We ran TASK on r2SCAN+rVV10 geometries on 2H-stacked MoTe2 (P63/mmc) in which rhenium substitutes for 4.17% of the molybdenum atoms (impurity density 5.4×10²⁰ cm⁻³) (bulk layered crystal, periodic array of neutral dopants, at the undoped r2SCAN+rVV10 lattice, site symmetry mm2, no spin-orbit coupling) (remark: not checked against measurements; another form is close in energy, and other methods may prefer it; other states lie between the host-like edges) and found that its calculated doping-induced band gap change between the host-like band edges is -0.004 eV.

When ruthenium impurity at the CSL Σ5 (210)[001] symmetric tilt boundary in fcc copper (solute concentration at the boundary of 1 atom/0.86 nm²) is calculated with PBEsol (remark: only its sign in r2SCAN was checked against measurements), the change in Griffith work of interfacial separation per solute atom (Rice-Wang, negative if embrittling), solute at the energetically preferred site on either fracture surface is -0.04 eV.

We ran PBE0-D4//rev-vdW-DF2 on solid Rh(acac)(C2H4)2 (molecular crystal, orthorhombic, sp. gr. Pnma, 4 f.u. per unit cell) (remark: the same calculation in rev-vdW-DF2 missed its lab check on differences between like compounds) and found that its static sublimation energy without vibrational contributions is 97.1 kJ mol⁻¹, its latent heat of sublimation at 298 K is 92.1 kJ mol⁻¹ and its D4 term of the sublimation energy excluding zero-point and thermal effects is 102.0 kJ mol⁻¹.

When a C atom (bonded to O and Co) of intact adsorbed CoCp(CO)2 on CoSi2(111) (bare, Si-Co-Si termination) (adsorbed at a surface density of 0.91 × 10¹⁴ per cm²) is calculated with r2SCAN ΔSCF on r2SCAN+rVV10 geometries (remark: its lab check passed, but had no case like this; partly dissociated, with a bond stretched by over 18%), the C 1s XPS peak position on a Fermi-referenced binding-energy scale calibrated with one measured line is 286.59 eV.

When the surface reaction pentane-2,4-dionate(a) → CH3C(O)CHC(CH2)O(a) + H(a) over Al/Co-terminated CoAl(110) (acac: acetylacetonate) is calculated with harmonic transition-state theory on RPBE//rev-vdW-DF2, the lg(k_fwd/s⁻¹) at 200 °C is 6.2, the lg(k_fwd/s⁻¹) at 300 °C is 7.4, the lg(k_fwd/s⁻¹) at 400 °C is 8.2 and the log10(k_rev/s⁻¹) at 300 °C, per site at unit coverages is 4.3.

When a defect of charge +2 consisting of holes self-trapped as a peroxide in an amorphous oxide of indium, gallium and zinc in the atomic ratio 10:1:1 (on atoms within a few Å of an O site at the VBM, initially bonded to Zn (1.99 Å), In (2.00 Å) and In (2.05 Å), EF at the CBM, relative to the pristine film) is calculated with DD-PBE0 (remark: a learned potential made the glass; not checked against measurements, and a related check on crystals missed; one site in one model; includes a lasting rearrangement of the glass), the energy of formation for charge state +2 is 3.15 eV.

We ran HSE06 on Se incorporated on the O sublattice in rutile SnO2 in P4_2/mnm (remark: an unsure finite-size correction; the host's gap may be too narrow) and found that its (4+/6+) defect level above the top of the valence band is 0.82 eV.

When an S atom (in CH3O3S; bonded to 3 O and C) of reacted MeSO3H (split into CH3O3S (on Ru) and H (on O)) on Ru(0001)-p(2×2)-O (θ = 1/4, hcp sites) (adsorbed at a surface density of 0.99 × 10¹⁴ per cm²) is calculated with PBEsol ΔSCF on r2SCAN+rVV10 geometries (remark: its lab check passed, but had no case like this; other products may be lower), the S 2p3/2 XPS peak position on a Fermi-referenced binding-energy scale calibrated with one measured line is 168.11 eV.

When Si3N4 in P6_3/m (β-Si3N4 structure, uniaxial tensile stress along [0001]) is calculated with PBEsol, the tensile stress (true) at 1% extension is 4.75 GPa, the tensile stress (true) at 2.5% extension is 11.5 GPa, the tensile stress (true) at 5% extension is 21.4 GPa, the tensile stress (true) at 7.5% extension is 30.0 GPa, the tensile stress (true) at 10% extension is 37.1 GPa and the tensile stress (true) at 12.5% extension is 42.8 GPa.

We ran HSE06 on interstitial H near the interface of SiO2 on the polar faces of 4H-SiC (model 3) (5.0 Å into the 4H-SiC from interface 1, the Si face, (0001), of 4H-SiC against SiO2, bonded to 1 C + 1 Si at charge +1, bonded to 4 Si at charge -1, Fermi level at the VBM of 4H-SiC, against H2 molecules) (remark: one site in one model; its depth differs with its charge; not checked against measurements) and found that its formation energy for a defect charge of -1 is 4.18 eV.

When H2S adsorbed on chlorinated α-Al2O3(0001), with 5.1 terminal Cl and 5.1 bridging OH per nm² (adsorbed without dissociation, 0.73/nm²) is calculated with r2SCAN+rVV10, the substrate deformation energy E_def,sub is 0.30 eV, the E_def(adsorbate) is 0.00 eV, the interaction energy of the deformed adsorbate and surface is -0.70 eV, the ΔEc,nl on adsorption (nonlocal dispersion term) is -0.20 eV, the change in vibrational zero-point energy (ZPE) due to adsorption is 0.09 eV and the maximum harmonic frequency of the adsorbate is 2703 cm-1.

When oxygen interstitial (O_i) in a-In-Ga-Zn-O with In:Ga:Zn = 2:3:1 (at a site where it rests at charge 0 as a peroxide ion, with O bonded to Ga at 1.95 Å, In at 2.11 Å, and O bonded to Ga at 2.09 Å, In at 2.17 Å, In at 2.27 Å) is calculated with DD-PBE0 (remark: a learned potential made the glass; not checked against measurements, and a related check on crystals missed; a single hole may be bound too weakly; one site in one model; a lower form of another sort isn't counted), the (1−/0) defect level below the bottom of the conduction band is 0.96 eV, the (2−/1−) defect level below the bottom of the conduction band is 2.26 eV, the (1−/0) defect level above the top of the valence band is 2.79 eV and the (2−/1−) defect level above the top of the valence band is 1.49 eV.